Within r2SCAN, Rh5PtAl6 in Cmmm is found to have a DOS within ~0.4 eV of E_F of 0.305 states/eV per atom, an arithmetic mean of the Voigt and Reuss shear moduli of 97.58 GPa, an E_Hill of 253.8 GPa, a Poisson's ratio (Voigt–Reuss–Hill average) of 0.300, an aggregate compressional wave velocity V_P of 6.168 km/s and a shear sound speed (polycrystalline) of 3.295 km/s.
Cu6GaPt in P-6m2, No. 187 was studied in WC (remark: doubtful: it includes the strain energy of another functional's geometry), where its formation energy equals -0.10 eV atom⁻¹.
Within r2SCAN+SOC, FeTl3 in P4_2/mnm, No. 136 is found to have a net magnetization of 0.67 μB per atom.
Br4CuSr in I4/mcm, No. 140 was studied in PBEsol (remark: doubtful), where its formation energy equals -1.29 eV atom⁻¹.
Within PBEsol, manganese hexafluorotitanate in P-1, No. 2 ((010) biaxial strain, ε = -2%) (remark: doubtful) is found to have an average electron effective mass of 3.25 m_e.
Within mBEEF, Cl6InMnV in P312, No. 149 is found to have a V/N of 26.7 Å³ per atom.
Within MACE-MPA-0 (machine-learned potential), Ba2CaNb3O9 in P-3m1 is found to have a C44 of 80.90 GPa, a Poisson's ratio (Voigt–Reuss–Hill average) of 0.323, an aggregate compressional wave velocity V_P of 6.562 km/s, a shear sound speed (polycrystalline) of 3.357 km/s and a Debye temperature from elastic constants of 465.5 K.
CdF8H4Zn in F222, No. 22 was studied in HSE06+BSE, where its exciton binding energy (lowest direct state) equals 1.498 eV and its RI at 589 nm (incl. excitons) equals 1.548.
Within r2SCAN, AlCaCuSe3 in Cm, No. 8 is found to have a formation energy of -1.13 eV atom⁻¹.
Within LDA, NiAs-type titanium monoselenide in P6_3/mmc, No. 194 is found to have a lowest zone-center optical phonon frequency (negative if imaginary) of 179.6 cm⁻¹.
Within rVV10, C9H9NO2 in P-1, No. 2 ((001) biaxial strain, ε = +1.2%) (remark: doubtful) is found to have a m_h* (harmonic average over directions) of 7.438 m_e.
Within MACE-MPA-0 (machine-learned potential), KLaO6Ti2 in P4/mmm, No. 123 is found to have a formation energy of -3.20 eV atom⁻¹.
Within r2SCAN, KSe2Sm in R-3m, No. 166 is found to have a V/N of 30.8 Å³ per atom.
Within PBEsol, HfNi2Si2 in I4/mmm, No. 139 (ε_[110] = +1%, uniaxial) is found to have a DOS within ~0.2 eV of E_F of 0.511 states/eV per atom, a strain energy of 0.710 meV per atom and a uniaxial stress (tension positive) of 1.889 GPa.
BaPtIrGe2 in I-4m2 was studied in HSE06 (remark: doubtful: it includes the strain energy of another functional's geometry), where its formation energy equals -0.75 eV atom⁻¹.
Within r2SCAN, O3S4Sr3Ta2 in P6_3, No. 173 (using the Ba3Ta2O3S4 cell parameters) is found to have an average distance from each atom to its closest neighbor of 2.316 angstrom and a mean distance between the strontium site and the 2 closest atoms of 2.601 angstrom.